DFT results

At the DFT-PBEsol level, a neutral Al-on-Fe antisite in WFe4Al in F-43m (24-atom cell) shows a near-Fermi-level density of states (DOS, window half-width ≈ 0.4 eV) of 0.986 states/eV per atom, a degree of spin polarisation around E_F of -6.78 %, a net spin magnetic moment per cell of 19.48 μ_B and a highest spin magnetic moment among all atomic sites of 1.482 μ_B.
According to DFT (LDA), Sn substituting for Ga in Y4GaTeSe2 in P2/m (1 in 4) has a near-Fermi-level density of states (DOS, window half-width ≈ 0.4 eV) of 0.383 states/eV per atom.
According to r2SCAN+SOC, Bi substituting for Si (4-fold site) in Ca2MgCu4Si3 in P-4m2 (1 in 12) has a near-Fermi-level density of states (DOS, window half-width ≈ 0.4 eV) of 0.373 states/eV per atom.
At the r2SCAN+rVV10 level, Ca2MnIr4P3 in P-4m2, No. 115 (remark: not the ground state) shows a near-Fermi-level density of states (DOS, window half-width ≈ 0.4 eV) of 0.447 states/eV per atom, a degree of spin polarisation around E_F of 4.79 % and a highest spin magnetic moment among all atomic sites of 3.683 μ_B.
According to DFT-PBEsol, a neutral Ga interstitial in TiMnGaC in P63mc (32-atom cell) has a near-Fermi-level density of states (DOS, window half-width ≈ 0.4 eV) of 0.604 states/eV per atom, a degree of spin polarisation around E_F of 3.48 % and a highest spin magnetic moment among all atomic sites of 1.191 μ_B.
At the DFT-r2SCAN level, Au6AgIn2Sb in Cm, No. 8 shows a near-Fermi-level density of states (DOS, window half-width ≈ 0.4 eV) of 0.274 states/eV per atom.
According to WC, W on the Mo site in MoVSe2Te2 in P3m1, No. 156 (substituted fraction x = 1/4) has a near-Fermi-level density of states (DOS, window half-width ≈ 0.4 eV) of 0.311 states/eV per atom, a degree of spin polarisation around E_F of -23.64 %, a net spin magnetic moment per cell of 3.381 μ_B and a highest spin magnetic moment among all atomic sites of 0.806 μ_B.
At the r2SCAN+SOC level, a neutral Ge monovacancy (next to 1 Ge, 2 Rh and 2 Ru) in La2Ru3RhGe4 in P-4m2, No. 115 (30 atoms/cell) shows a near-Fermi-level density of states (DOS, window half-width ≈ 0.4 eV) of 0.529 states/eV per atom.
According to HISS, ordered Hf0.5ZrTi0.5CN in C2/m, No. 12 has a near-Fermi-level density of states (DOS, window half-width ≈ 0.4 eV) of 0.242 states/eV per atom.
According to SG4, MgYCu in Pbcm, No. 57 has a near-Fermi-level density of states (DOS, window half-width ≈ 0.4 eV) of 0.706 states/eV per atom.
According to r2SCAN-L, N on the C site (site 3 of 3) in Zr2Ta3C5 in C2/m, No. 12 (substituted fraction x = 1/15) has a near-Fermi-level density of states (DOS, window half-width ≈ 0.4 eV) of 0.251 states/eV per atom.
At the DFT-HSE06 level, neutral Pd on the Ga site (4-fold site) in SrPdAuGa2 in Cmme, No. 67 (30 atoms/cell) shows a near-Fermi-level density of states (DOS, window half-width ≈ 0.4 eV) of 0.403 states/eV per atom.